crystal	space group	method	remark	directionally averaged hole effective mass (harmonic mean) [m₀]
In<sub>4</sub>S<sub>2</sub>Se<sub>3</sub>Te	No. 6	r2SCAN+D3(BJ)	doubtful: the gap is so narrow that the bands may be inverted	0.470
cubic perovskite TlMnF<sub>3</sub>	-	LDA+U	doubtful	3.218